{"compound": "EtOH adsorbed on bare GaSb(110)", "system": "coverage 0.63 per nm², intact", "method": "ωB97M-V//r2SCAN+rVV10", "remark": "the same calculation in r2SCAN+rVV10 missed its lab check", "ΔE_ads (negative means binding) [eV]": -1.02}
{"compound": "WO2 on Si-terminated tetragonal WSi2(112) with 12.9 preadsorbed O atoms per nm²", "system": "slab area 1.24 × 10⁻¹⁴ cm² per cell", "method": "r2SCAN+rVV10//rev-vdW-DF2", "remark": "the same calculation in rev-vdW-DF2 missed its lab check on clean surfaces; the surface itself rearranges; the layer rearranges into a higher form than its reference, and a lower one may exist; may include a further rebuilding of the surface", "binding energy to the surface (negative if bound) [eV]": -5.25}
{"compound": "dicobalt hexacarbonyl tert-butylacetylene adsorbed on bare β-Ga2O3(010)", "system": "adsorbed without dissociation, 0.73/nm²", "method": "RPBE-D3//r2SCAN+rVV10", "remark": "not checked against measurements; the surface is metastable, as it has a lower form", "ΔE_ads (negative means binding) [eV]": -1.14}
{"compound": "N2H4 adsorbed on the Rh(111) surface precovered with 9.9 × 10^14 F atoms/cm²", "system": "slab area 1.01 × 10⁻¹⁴ cm² per cell", "method": "rev-vdW-DF2", "remark": "this method missed its lab check on clean surfaces", "binding energy to the surface (negative if bound) [eV]": -3.67, "shift in adsorption energy vs. the clean surface (positive if weaker) [eV]": -2.10}